Simulation summary

Formula & System & Theory & Remark & Activation energy Ea, referenced to the adsorbed state [eV] & Transition-state energy relative to the separated reactants [eV] & Reverse activation barrier relative to the adsorbed products [eV] \\
\hline
Si(111) covered by 1 ML H (one per top Si atom) & etch step (*Si)3SiF + HF(g) + H2O(g) → (*Si)2SiF2 + *SiH + H2O(g) (HF breaking the Si-Si back bond, with H2O as the proton's relay), in-plane supercell area: 1.15 nm2 & ωB97M-V//r²SCAN+rVV10 & r2SCAN+rVV10 missed its lab check on barriers; a lower path may exist; other bonds change too & 2.18 & 1.42 & 2.27 \\
α-cristobalite SiO2(101) with 4.9 ≡Si-OH per nm² (one OH per surface Si bearing it) & etch step (*O)SiF3 + HF(g) → *OH + SiF4(g) (HF breaking the last Si-O back bond, with a neighbouring group of the surface as the proton's relay; once the site has reacted with 2 HF), in-plane supercell area: 1.63 nm2 & ωB97M-V//r²SCAN+rVV10 & r2SCAN+rVV10 missed its lab check on barriers & 1.68 & 1.05 & 1.48 \\